Formula, Symmetry, System, Method, Result
orthorhombic SnCdSeTe, No. 26, -, rVV10, density of electronic states g(E) within roughly 0.2 eV on either side of the Fermi level 0.159 states/eV per atom
rhombohedral ordered InAs0.4Sb0.6, No. 160, -, optB86b-vdW, density of electronic states g(E) within roughly 0.2 eV on either side of the Fermi level 0.050 states/eV per atom
monoclinic VMoSb4, No. 8, -, OFR2, density of electronic states g(E) within roughly 0.2 eV on either side of the Fermi level 0.508 states/eV per atom
kotulskite (PdTe), P63/mmc, -2.25% uniaxial strain along [0001], DFT-LDA, density of electronic states g(E) within roughly 0.2 eV on either side of the Fermi level 0.524 states/eV per atom; Fermi-surface average of v_F 5.796 10⁵ m/s
cubic TiCu5, No. 216, -, WC, density of electronic states g(E) within roughly 0.2 eV on either side of the Fermi level 0.696 states/eV per atom
NbVW2, F-43m, -, HSE06 hybrid DFT, density of electronic states g(E) within roughly 0.2 eV on either side of the Fermi level 0.719 states/eV per atom; Fermi-surface average of v_F 6.501 10⁵ m/s
tetragonal ordered NbTiGe0.5Si0.5, No. 99, -, r2SCAN meta-GGA, density of electronic states g(E) within roughly 0.2 eV on either side of the Fermi level 0.594 states/eV per atom
Ti2NbAl5, Pmmm, -, SCAN, density of electronic states g(E) within roughly 0.2 eV on either side of the Fermi level 0.388 states/eV per atom
orthorhombic PdIn, No. 62, -, rev-vdW-DF2, density of electronic states g(E) within roughly 0.2 eV on either side of the Fermi level 0.429 states/eV per atom
tetragonal CuAg2Al, No. 139, -, TM, density of electronic states g(E) within roughly 0.2 eV on either side of the Fermi level 0.288 states/eV per atom
tetragonal SrPdRhGe2, No. 119, using the CaPdRhGe2 cell parameters, LDA (VWN), density of electronic states g(E) within roughly 0.2 eV on either side of the Fermi level 0.653 states/eV per atom
MnP-type NiSi, -, under biaxial strain of +2% in the (100) plane, r2SCAN meta-GGA, "density of electronic states g(E) within roughly 0.2 eV on either side of the Fermi level 0.260 states/eV per atom; average in-plane normal stress (+ tensile, − compressive) 5.372 GPa"